aminated monoclinic HfO2(001), with 3.8 bridging NH2 and 3.8 bridging OH per nm², reacted CO2 (turned into CH2NO2 (with NH2 from the slab, on Hf)), coverage 0.95 per nm² | r2SCAN on r2SCAN+rVV10 geometries (remark: the surface is metastable, as it has a lower form; other products may be lower) | ΔE_vac relative to the adsorbate-free surface: -0.23 eV
hydroxylated α-cristobalite SiO2(101) (single silanols, 4.9 OH/nm²), intact adsorbed GaMe2Cl, θ = 0.61 nm⁻² | r2SCAN on r2SCAN+rVV10 geometries | ΔE_vac relative to the adsorbate-free surface: 0.08 eV